Simulation summary

[r²SCAN] Si substituting for Ru at the Σ3 (112)[1-10] symmetric tilt grain boundary in CsCl-type RuAl, substituting for Ru 1.3 Å from the boundary plane, one solute atom per 0.87 nm² (remark: not checked against measurements; the host has moments that may be an artifact): E_seg relative to a substitutional site in bulk RuAl (negative if bound) = -0.85 eV